First-principles data

r2SCAN meta-GGA run on ZrAl2Na2S6 [C2/m] finished: VB1–VB2 splitting = 0.05 eV
r²SCAN+rVV10 run on HgFr2Se [Fm-3m] finished: VB1–VB2 splitting = 0.00 eV
r²SCAN+rVV10 run on HgLiRbBr4 [P21/m] finished: VB1–VB2 splitting = 0.00 eV
r2SCAN meta-GGA run on high-pressure hexagonal dilithium carbonate finished: VB1–VB2 splitting = 0.27 eV
r2SCAN meta-GGA run on Dy3BiO7 [Cmcm] finished: VB1–VB2 splitting = 0.03 eV
r²SCAN+rVV10 run on C3H10NO5P [P21/c] finished: VB1–VB2 splitting = 0.00 eV
r²SCAN+rVV10 run on GaPSe4 [I-4] finished: VB1–VB2 splitting = 0.35 eV
r2SCAN meta-GGA run on YSb3O9 [Cmcm] finished: VB1–VB2 splitting = 0.00 eV